Computed values

Crystal  Space group  System  Method  N(E) within ~0.4 eV of E_F [states/eV per atom]
Ge2SiC  #6  neutral germanium-site vacancy (site 2 of 6), 24-atom cell  DFT-r2SCAN  0.136
LaRhGe2  #63  neutral rhodium-site vacancy, 32-atom cell  HISS  0.378
Ni2AuInSb  #156  neutral antimony-site vacancy, 45-atom cell  DFT (LDA)  0.515
MgScPt  P31m  In substituting for Mg, 1 in 9  DFT-r2SCAN  0.693
Ru3Al2Si  #10  -  DFT (LDA)  0.560
ThSi2-type YSi2  I41/amd  Ce substituting for Y, 1 in 10  HSE12s  0.430
Zr3Ta2AlC2  P3m1  -  TM  0.636
RuO3  P6322  -  HSE03  0.351